Simulation summary

orthorhombic HfRh6Au2 [Immm] / PET-MAD-S 1.6 (machine-learned potential) / frequency of the lowest Γ-point optical mode (negative values denote imaginary frequencies) 86.55 1/cm
monoclinic ordered Sc0.5In0.5N [Cm] / MACE-MPA-0 (machine-learned potential) / Hill-averaged shear modulus G_H 103.7 GPa / E_VRH 258.4 GPa / ν (Hill average) 0.246 / polycrystalline longitudinal elastic wave velocity v_l 6.957 km/s / transverse acoustic velocity v_T in polycrystalline form 4.037 km/s / elastic-constant Debye temperature T_D 578.5 K
monoclinic HfNbCrN3 [C2/c] / PET-OMat-S (machine-learned potential) / highest zone-center phonon frequency of the computed cell 638.4 1/cm / energy relative to the ordered Imm2 structure -21.40 meV/atom
C7H5NO5 [P-1], -0.75% biaxial strain in the (001) plane / HSE06+D3 / calculated direct band gap 3.611 eV
rhombohedral Na3Ag3As2 [R-3m], uniaxial [1-100] strain of +2.4% / HSE06 / cell length c 20.36 angstrom / mass per unit volume 4.692 g cm⁻³ / avg. NN distance r_NN 2.772 angstrom / shortest Na nearest-neighbour distance 2.928 angstrom / longest Na–neighbour distance in the first coordination sphere 3.837 angstrom / average transverse strain -0.787 %
cubic TiCoBi [F-43m], cell parameters taken from TiCoSb / SCAN / maximum site-projected spin moment 0.000 μ_B
C10H4N2S2 [P21/c], +2% biaxial strain in the (010) plane / rVV10 / reciprocal of the direction-averaged inverse hole effective mass 2.555 mₑ
rhombohedral ordered Mg0.2Hg0.8Se0.4Te0.6 [R3m] / r2SCAN / calculated E_g 0.0 eV
monoclinic ordered AgCdIn0.5Ga0.5 [Pm], +3.6% biaxial strain parallel to (001) / r2SCAN / a 5.738 angstrom / lattice constant b 3.188 angstrom / cell length c 6.848 angstrom / mass per unit volume 8.306 g cm⁻³ / avg. NN distance r_NN 2.837 angstrom / shortest Cd nearest-neighbour distance 2.882 angstrom
K2ZnSe2 [Ibam], on the lattice of K2MnSe2 / r2SCAN / elastic-constant Debye temperature T_D 192.9 K
CrIr3Rh2 [Amm2] / optB88-vdW / density of states within about 0.2 eV of the Fermi energy 1.033 states/eV per atom
orthorhombic Ba2IrAuIn4 [Amm2] / PBEsol / density of states within about 0.2 eV of the Fermi energy 0.528 states/eV per atom
trigonal Ba3Mg2Cu2As4 [P-3m1], uniaxial [11-20] strain of +2% / PBEsol (remark: doubtful: the gap is so narrow that the bands may be inverted) / reciprocal of the direction-averaged inverse hole effective mass 0.130 mₑ
Sc2TiO [P63/mmc] / PBEsol / density of states within about 0.2 eV of the Fermi energy 0.852 states/eV per atom
tetragonal ordered W0.625Mo0.375 [P4/mmm] / PBEsol / atomic volume 16 Å3/atom
cubic yttrium ruthenate [Fd-3m], uniaxial [001] strain of -1.5% / PBEsol (remark: doubtful) / strain energy per atom 1.967 meV/atom / uniaxial stress (tension positive) -3.475 GPa
cubic HfMnAuRh [F-43m], cell parameters taken from HfMnIrRh / PBEsol+DMFT / largest local d moment surviving at long times in the paramagnet 3.744 μ_B / largest instantaneous d-shell magnetic moment 3.857 μ_B
Fe5CoPd4 [Cmmm] / PBEsol / a 3.753 angstrom / lattice constant b 18.54 angstrom / cell length c 3.655 angstrom / mass per unit volume 9.975 g cm⁻³ / avg. NN distance r_NN 2.567 angstrom
rhombohedral Sc4PtPd2Zn [R-3m] / PBEsol+DMFT / calculated E_g 0.0 eV
orthorhombic AuS2Cl [C2221], uniaxial [100] strain of -0.5% / PBEsol+D3 / reciprocal of the direction-averaged inverse hole effective mass 1.601 mₑ
SrCaGeO4 [Cmcm] / EV93 / CBM effective mass 0.45 mₑ
tetragonal Fe4Ni3 [I4/mmm], uniaxial [001] strain of -2.4% / PET-OMat-S (machine-learned potential) / strain energy per atom 3.403 meV/atom / uniaxial stress (tension positive) -3.762 GPa
orthorhombic Hf3Ga5 [Pmmm] / LDA (remark: doubtful: it includes the strain energy of another functional's geometry) / ΔE_f -0.5 eV/atom
cubic Fe12Co3Ni [Pm-3m] / revTPSS (remark: doubtful: it includes the strain energy of another functional's geometry) / ΔE_f 0.0 eV/atom